r2SCAN+rVV10 gives the Zr2Pd (331) surface [Fd-3m] a surface energy per unit area of 2.0 J m-2.
r2SCAN gives Tl4Mg3F10 [I4/mmm] a calculated density of 7.17 g/cm3, an energy relative to competing phases of 0 meV per atom and a cohesive energy (E_coh) of 4.24 eV per atom.
HSE06 predicts that AgZn2O(BO3) [P21/c] has a theoretical E_g of 2.2 eV.
r2SCAN gives Sc2Ni6Si [C2/m] (elements: metals) a minimum site-exchange energy of two unlike atoms of 0.28 eV.
r2SCAN predicts that TiVTc2 [Fm-3m] has a magnetic moment per atom of 0.0 μB/atom.
r2SCAN+rVV10 predicts that hexagonal InGaO3 [P63/mmc] has an effective mass of electrons of 0.23 m0.
r2SCAN predicts that SrNi2Si2N [I4/mmm] has a rigidity modulus of 62 GPa and a Young's modulus E of 161 GPa.
r2SCAN+rVV10 predicts that Mg2Ni6B [Fm-3m] (remark: the magnetic order is undecided) has a maximum magnetic moment on an individual atom of 0.12 Bohr magnetons, a magnetization of 0.07 T, an absolute value of the spin polarization at E_F of 77 % and a magnetic energy difference ΔE = E_other − E_FM (lowest-energy other order) of 2 meV per magnetic atom.
r2SCAN+rVV10 predicts that YInTe3 [R3m] has a mean atomic volume of 35 Å³ per atom.
r2SCAN+rVV10 predicts that the La4N3F (201) surface [Cmmm] has a WF of 2.3 eV.
r2SCAN predicts that a neutral vacant N site in BeGeN2 [Pna21] (N-rich limit) has an energy of formation of 3.7 eV.
r2SCAN+rVV10 gives BaBiSe3 [P212121] a calculated density of 6.40 g/cm3, an energy relative to competing phases of -5 meV per atom and a cohesive energy (E_coh) of 3.80 eV per atom.
r2SCAN gives the (001) surface of Ba9Nb10O30 [P-1] a r2SCAN molecular adsorption energy of CH4 of -0.25 eV.
r2SCAN predicts that Nb36ZnGa17C18 [P-6m2] has a mean atomic volume of 14 Å³ per atom.
r2SCAN+rVV10 predicts that Sc8Te [I4/mmm] has a rigidity modulus of 25 GPa and a Young's modulus E of 66 GPa.
r2SCAN+rVV10 gives SrRhBi2 [Immm] an enthalpy of formation of -0.6 eV per atom.